DFT results

| Crystal | System | Functional | Remark | Maximum depth d_max of F below the topmost host atom (negative above it) [Å] | Closest-approach distance r_min of the projectile to any molybdenum atom [Å] | Largest recoil energy imparted to any one molybdenum atom of the target [eV] |
|---|---|---|---|---|---|---|
| pristine Mo(110) | one impact of a neutral 25 eV F atom, incident perpendicular to a 0 K slab, targeted 0.1 Å from the uppermost Mo atom, undeflected path passing 0.10 Å from a top Mo atom and 1.47 Å from one 2.1 Å below the top | r²SCAN molecular dynamics | one trajectory, not a mean | -1.13 | 1.16 | 13.35 |